First-principles data

Formula, Space group, Theory, Average volume per atom [Å3/atom]
TlHI2, "C2/c, No. 15", r²SCAN+rVV10, 36.5